{"formula": "BaSrPd2Si2Ge4", "sg": "Amm2, #38", "xc": "HSE12+SOC", "remark": "doubtful: it includes the strain energy of another functional's geometry", "enthalpy of mixing ΔH_mix from the I4mm end members BaPdSiGe2 and SrPdSiGe2 [meV atom⁻¹]": 1.844}